Nb on Mg's site in MgZnSe2 in P-4m2 (an ordered alloy) was studied in r²SCAN+rVV10, where its Bader charge on Nb for defect charge state q = +3 equals 1.80 e, its Bader charge on Nb for defect charge state q = +2 equals 1.65 e, its Bader charge on Nb for defect charge state q = +1 equals 1.46 e and its Bader charge on Nb for defect charge state q = 0 equals 1.20 e.